Computed values

| Crystal | Space group | System | Functional | Remark | Result | observed |
|---|---|---|---|---|---|---|
| Li2CaGe | Fm-3m | Cd substituting for Li, 1 in 32 | SevenNet-0 (machine-learned potential) | - | ΔE_sub 0.27 eV | - |
| TiCu2Al | Fm-3m | Fe substitutional on Ti, substituted fraction x = 1/8 | DFT (PBEsol) | - | near-Fermi-level density of states (DOS, window half-width ≈ 0.4 eV) 0.478 states/eV per atom; spin polarization P close to the Fermi level -5.83 %; total spin magnetic moment of the cell 4.157 μB; maximum spin magnetic moment on a single atom 2.801 μB | - |
| Sn3Te(110) | P4/mmm | 12.3 Å slab | HSE06 hybrid DFT | doubtful: it includes the strain energy of another functional's geometry | specific surface energy 0.28 J m⁻² | - |
| In6TeS2Se3 | Cm | sheet, 1 layer | r2SCAN meta-GGA | doubtful | E_vac − E_CBM 4.10 eV | - |
| Fe3Pt | Pm-3n | Ni substitutional on Pt, substituted fraction x = 1/8 | MS-PBEl | - | near-Fermi-level density of states (DOS, window half-width ≈ 0.4 eV) 0.565 states/eV per atom; spin polarization P close to the Fermi level -44.52 %; total spin magnetic moment of the cell 71.18 μB; maximum spin magnetic moment on a single atom 2.832 μB | - |
| VTeSe4 | C2/m | Sb substituting for Te, 1 in 6 | rVV10 | - | ΔE_sub -0.55 eV | - |
| CdHg3Mg2O6 | P1 | - | MACE-MPA-0 (machine-learned potential) | - | average volume per atom 15.9 Å³ per atom | - |
| TiPd2 | I4/mmm | Cd substituting for Ti, 20% Cd | r²SCAN+SOC | - | near-Fermi-level density of states (DOS, window half-width ≈ 0.4 eV) 0.626 states/eV per atom | - |
| V4CrMn3 | P4/mmm | - | HSE06 hybrid DFT | doubtful: the average over energy may be far from the value at the Fermi level itself, and can even change the other way | near-Fermi-level density of states (DOS, window half-width ≈ 0.4 eV) 0.378 states/eV per atom | - |
| Ta2Si(100) | I4/mcm | 15.3 Å slab | HSE06 hybrid DFT | - | calculated bandgap energy 0.00 eV | bulk Ta2Si (I4/mcm): band gap = 0 eV (metallic, no gap) |
| In5Ga3P6As2 | Pm | neutral Ga on the In site (site 2 of 5), vs. pure elements, 32 atoms/cell | r2SCAN meta-GGA | - | formation energy E_f -0.12 eV | - |
| Fe3Co2Pt4 | C2/m | - | DFT (PBEsol) | - | average volume per atom 13.0 Å³ per atom | - |
| Ca2NbN3 | C2/c | - | DFT-LDA | - | average volume per atom 14.8 Å³ per atom | - |
| WTi2O6 | - | (10-10) surface slab, thickness: approx. 13 Å, indexing: ordered cell, substitution: V for outermost Ti | DFT (PBEsol) | - | work function 3.31 eV | - |
| Mn2SnF6 | P-31m | - | HSE06 hybrid DFT | - | unit-cell parameter a 5.590 Å; cell parameter along the c axis 5.089 Å; ρ 4.130 g/cm^3; ⟨d_NN⟩ 2.161 Å; shortest interatomic distance 2.126 Å | - |
| LiBaInCl6 | P312 | neutral Cl interstitial, 27-atom cell | DFT (PBEsol) | - | total spin magnetic moment of the cell 1 μB; maximum spin magnetic moment on a single atom 0.479 μB | - |
| In4As3Sb | Pmm2 | neutral In vacancy (next to 3 As and 1 Sb), 32-atom cell, from the pure elements | WC | doubtful: it includes the strain energy of another functional's geometry | formation energy E_f 2.52 eV | - |
| Pb6S2TeSe3 | C2 | - | PET-MAD-S 1.6 (machine-learned potential) | - | highest Γ-point phonon frequency of the simulation cell 173.0 1/cm; energy of mixing ΔE_mix (reference states: Pb3SSe2 and Pb3STe2, both in space group C2/m) 6.708 meV atom⁻¹ | - |
| Bi2Se3O10 | C2/c | Al substitutional on Se (3-fold site), substituted fraction x = 1/6 | DFT (PBEsol) | - | ΔE_sub -2.43 eV | - |
| Ti2Pd2Au2InAl | P-4m2 | neutral In on the Pd site, vs. pure elements, 32 atoms/cell | BEEF-vdW | doubtful: it includes the strain energy of another functional's geometry | formation energy E_f 2.05 eV | - |
| HfGe2Si3N8 | R-3m | neutral N interstitial, supercell of 28 atoms | HSE06 hybrid DFT | - | calculated max. energy gap near E_F 1.226 eV; calculated highest occupied to lowest unoccupied eigenvalue gap 1.226 eV; total spin magnetic moment of the cell 1 μB; maximum spin magnetic moment on a single atom 0.413 μB | - |
| Co3B2O6 | Pnnm | Cu substitutional on Co (site 1 of 2), substituted fraction x = 1/12 | HSE06 hybrid DFT | not the ground state | calculated max. energy gap near E_F 2.860 eV; calculated highest occupied to lowest unoccupied eigenvalue gap 2.860 eV; total spin magnetic moment of the cell 34 μB; maximum spin magnetic moment on a single atom 2.717 μB | - |
| GaAlNSb | Cc | - | r²SCAN+SOC | - | electron effective mass 0.11 mₑ | - |
| Fe6CoPt2Ni | P4mm | (110) surface, 3.8 Å film | HSE06 hybrid DFT | - | calculated bandgap energy 0.00 eV | - |
| CdHg3Zn4Te8 | Pmm2 | neutral vacant Zn site (site 1 of 3), vs. pure elements, 32 atoms/cell | PET-OMAD-S (machine-learned potential) | - | formation energy E_f 1.90 eV | - |
| CoI3 | C2/m | sheet, 2 layers | HSE06 hybrid DFT | - | calculated smallest direct gap 1.816 eV; directionally averaged hole effective mass (harmonic mean) 0.397 mₑ | - |
| Rh2NiIn3(10-10) | P-3m1 | 3.9 Å slab | DFT (PBEsol) | doubtful | near-Fermi-level density of states (DOS, window half-width ≈ 0.2 eV) 0.441 states/eV per atom | - |
| Nb3Cu | Pm-3n | - | DFT (PBEsol) | - | near-Fermi-level density of states (DOS, window half-width ≈ 0.4 eV) 1.137 states/eV per atom | - |
| TiAu2Zn2(001) | Cmcm | 8.6 Å slab | BEEF-vdW | - | specific surface energy 1.12 J m⁻² | - |
| Ca6Sn2NS | Fm-3m | Al substitutional on Sn, substituted fraction x = 1/8 | DFT (PBEsol) | doubtful | ΔE_sub 1.91 eV | - |
| SrCaAuP | Cm | - | r2SCAN meta-GGA | doubtful | electron effective mass 0.47 mₑ | - |
| InGeBr3(10-11) | R-3 | 12.2 Å slab | DFT (PBEsol) | - | calculated bandgap energy 1.71 eV | - |